DFT results

At the r2SCAN level, CaMgAu2Ga [I-4m2] shows a mean Bader charge on calcium atoms of 1.46 e, a mean Bader charge on magnesium atoms of 1.56 e, a mean Bader charge on gold atoms of -1.54 e and a mean Bader charge on gallium atoms of 0.07 e.

At the r2SCAN level, Ge2RhZn2 [No. 12] shows a Ge 4p orbital occupancy per atom of 3.0 and a centroid of the occupied Ge 4p PDOS (EF = 0) of -4.05 eV.

According to r2SCAN, Cu3Ga8Pt2 [No. 65] has an imaginary part of the interband dielectric function at 0.5 eV of 70, an imaginary part of the interband dielectric function at 0.75 eV of 63, an imaginary part of the interband dielectric function at 1 eV of 40, an imaginary part of the interband dielectric function at 1.25 eV of 29, an imaginary part of the interband dielectric function at 1.5 eV of 26 and an imaginary part of the interband dielectric function at 2 eV of 22.

At the r2SCAN+rVV10 shifted to the HSE06 gap level, C14H16N2OPd [No. 2] shows a refractive index at 589 nm in a direction 37° from the a axis of 1.70, a refractive index n at 36° from [010] (λ = 589 nm) of 2.05 and a refractive index (589 nm, 51° from c) of 2.20.

At the r2SCAN level, CNb10Si6 [No. 162] shows a DOS at EF of 0.51 per eV per atom.

According to r2SCAN+U, MgNb4O12V [No. 1] has a largest local spin moment inside an integration sphere of 2.06 Bohr magnetons.

According to r2SCAN, Mg4NiIn [Immm] has an incompressibility of 49 GPa.

At the r2SCAN level, Fe8Mo3W [No. 160] shows a density of states at the Fermi level with spin-orbit coupling of 0.99 per eV per atom.

According to HSE06, K2MnNaO4 [No. 70] has a calculated Eg of 3.85 eV.

According to r2SCAN, Cr4SiSe8 [F-43m] has a band-gap shift per unit pressure of -8.4 meV/GPa, a calculated band gap volume deformation potential of 0.47 eV, a calculated dE_g^dir/d ln V of 0.44 eV, a slope of ln(magnetic moment) vs. ln(volume) of 0.49 and a modulus of hydrostatic compression of 56.0 GPa.

According to HSE06, BeF5V [No. 15] has a calculated Eg of 3.52 eV.

According to r2SCAN+rVV10, Ba4Bi4Sn [No. 137] has a DOS at EF of 0.080 per eV per atom.

At the r2SCAN level, NSnZr2 [No. 194] shows a shear modulus μ of 78.1 GPa, a Young's modulus E of 199 GPa, a lateral contraction ratio ν of 0.28, a crystallographic density Dx of 7.56 g cm⁻³, a modulus of hydrostatic compression of 148 GPa and a universal anisotropic index of 0.13.

At the r2SCAN+rVV10 level, the 119Sn Mössbauer spectrum of CaCdSnCl6 [P-31c] shows a Sn isomer shift relative to CaSnO3 or SnO2 of 4.38 mm/s, a quadrupole splitting ΔEQ of Sn of -0.04 mm/s, a zz component of the Sn electric-field-gradient tensor in its principal axis system of 0.49 ×10²¹ V/m² and an asymmetry parameter of the electric field gradient at Sn of 0.00.

At the r2SCAN level, F6Rb2ScTl [No. 148] shows an E above hull of 17 meV/atom, an energy of cohesion of 4.60 eV per atom, a crystallographic density Dx of 4.60 g cm⁻³ and a formation energy with SOC of -3.298 eV per atom.

At the r2SCAN level, AuSb2Y [No. 129] shows a Sb 5p orbital occupancy per atom of 3.5 and a centroid of the occupied Sb 5p PDOS (EF = 0) of -3.16 eV.